Calculated properties

With hybrid DFT (HSE06), we obtain for O-vacancy defect near the interface of an amorphous La2O3 film on amorphous SiO2 (4-coordinated site (all La) in amorphous La2O3, 4.9 Å away from interface 1) (remark: one site in one model; the glass itself may hold the carrier; includes a wider rearrangement of the stack; not converged with the cell's size; this method missed its lab check; includes rebonding) a vertical level above valence band of amorphous La2O3 (charge +1 to 0) of 4.82 eV, a relaxation energy after the vertical transition (charge +1 to 0) of 0.90 eV, a vertical level above valence band of amorphous La2O3 (charge 0 to +1) of 3.12 eV, a relaxation energy after the vertical transition (charge 0 to +1) of 0.80 eV and a mass-weighted displacement ΔQ between the charge states (+1/0) of 7.5 amu^½ Å.